3C-SiC, Mo replacing Si, 3C polytype, charge +1, spin 1/2, about D2d symmetry, nucleus: Mo with 4 C at 1.98 Å, part of the defect and with the most spin
functional: HSE06
remark: transition-metal guests' couplings missed their lab check; the orbital term is left out, and may be large
⁹⁵Mo principal hyperfine coupling constant of smallest magnitude: 27.9 MHz
principal value of A(⁹⁵Mo) second largest in magnitude: 27.9 MHz
principal value of A(⁹⁵Mo) largest in magnitude: 111 MHz
core-polarisation component of the molybdenum-95 isotropic hyperfine interaction: 15.7 MHz